DFT results

| formula | space group | method | remark | enthalpy of formation [eV atom⁻¹] | experimental value |
|---|---|---|---|---|---|
| PtTiCuAl3 | Pmm2 | PBEsol | - | -0.46 | - |
| Cs2K2BeSb2 | No. 166 | optB88-vdW | doubtful: it includes the strain energy of another functional's geometry | -0.45 | - |
| ZrSi7 | No. 225 | r2SCAN | - | 0.32 | - |
| CrCdInF6 | No. 149 | r2SCAN | - | -2.58 | - |
| Ba2Au3 | No. 166 | HSE06 | - | -0.69 | - |
| Cu3PO4 | No. 164 | r2SCAN+D3(BJ) | - | -1.25 | - |
| CdVO3 | Cmcm | HSE06 | - | -2.08 | - |
| TiPd2Zn | No. 123 | vdW-DF-cx | - | -0.61 | - |
| LiAl2 | No. 225 | LAK | doubtful: it includes the strain energy of another functional's geometry | 0.26 | - |
| MgBeGe2As4 | No. 82 | PBEsol+D3 | - | -0.17 | - |
| Pt2NiGe | Fmmm | LDA | - | -0.37 | - |
| V2Se | No. 129 | rVV10 | - | -0.39 | - |
| Ca2NiP | No. 38 | r2SCAN | - | -0.76 | - |
| Ba8ZnCd3 | No. 12 | PET-MAD-S 1.6 (machine-learned potential) | - | -0.22 | - |
| KLiZnTe2 | No. 156 | optB86b-vdW | - | -0.83 | - |
| NaAlTe2 | I4/mcm | SCAN+rVV10 | - | -0.76 | - |
| Mo2AlC MAX phase | P63/mmc | HSE06 | - | -0.19 | - |
| Ni3C | No. 167 | WC | doubtful: it includes the strain energy of another functional's geometry | 0.02 | Ni3C (hexagonal, R-3c): formation enthalpy = 36 kJ/mol (298 K) |
| CaMgInZn3 | No. 139 | PBEsol | - | -0.10 | - |
| In2GaAlN4 | No. 156 | HSE06 | - | -0.38 | - |
| Cu2CdSnS2Se2 | No. 5 | PBEsol | - | -0.39 | - |
| InS | No. 225 | r2SCAN+D3(BJ) | - | -0.60 | InS (Pnnm): formation enthalpy = -33 kcal/mol, or -0.716 eV/atom (298 K) |
| RbNa2P | No. 59 | r2SCAN+D3(BJ) | doubtful: it includes the strain energy of another functional's geometry | -0.42 | - |
| TlLiZn3O4 | Cm | r2SCAN | - | -1.47 | - |
| Mg6ZnO7 | No. 139 | vdW-DF-cx | doubtful: it includes the strain energy of another functional's geometry | -2.75 | - |
| BaAuSn | P-6m2 | HSE06 | - | -0.72 | - |
| V6ZnSb | No. 200 | WC | doubtful: it includes the strain energy of another functional's geometry | -0.05 | - |
| Ga3AlAs3Sb | No. 38 | MACE-MPA-0 (machine-learned potential) | - | -0.31 | - |
| MgZnS2 | No. 160 | vdW-DF3-opt1 | doubtful: it includes the strain energy of another functional's geometry | -1.22 | - |
| Cd5Se3Te2 | No. 160 | mBEEF | - | -0.62 | - |
| CsBaSb | No. 129 | r2SCAN | - | -0.98 | - |
| TiCu2 | No. 63 | AM05 | doubtful: it includes the strain energy of another functional's geometry | -0.11 | - |